First-principles data

rVV10 predicts that NaYF4 in R-3m (+1.5% uniaxial strain along [0001], other dimensions held) has a calculated band gap of 6.36 eV.

MACE-MPA-0 (machine-learned potential) predicts that ScBi₃O₆ in P3̄m1, no. 164 has an elastic constant C11 of 148.7 GPa, an elastic constant C12 of 104.1 GPa, an elastic constant C13 of 59.58 GPa, an elastic constant C33 of 121.4 GPa and an elastic constant C44 of -16.60 GPa.

PBE0@PBE predicts that a sheet of SrPbPCl has a calculated smallest direct gap of 2.784 eV.

PBE+D3(BJ) gives BiSbSeTe₂ in Cm, no. 8 ((001) plane strained biaxially by -1.5%) a lattice constant a of 19.82 Å, a lattice constant b of 4.176 Å, a lattice constant c of 7.424 Å, a density of 7.221 g/cm³, a mean distance to the nearest neighbour of 2.972 Å and a shortest distance from Se to its first shell of neighbours of 2.838 Å.

PBEsol gives Y₂Ga₂AlN₅ in R3̄m, no. 166 a calculated smallest direct gap of 1.435 eV.

PBEsol predicts that Sc₃YAl₂N₆ in Cm, no. 8 has a mean electron effective mass of 0.66 m_e.

Measurements on PbCl2 (orthorhombic, Pnma) find a band gap of 4.86 eV (5 K, from n=1 and n=2 excitons, assumed hydrogenic, exciton series). GW (G₀W₀@PBE) predicts that PbCl₂ in P6₃mc, no. 186 has a calculated band gap of 4.52 eV.

MACE-MPA-0 (machine-learned potential) gives MoCoAl10 in R-3 (-1.5% uniaxial strain along [1-100], other dimensions held) an energy relative to the unstrained cell of 1.934 meV/atom and a uniaxial stress, positive in tension of -2.890 GPa.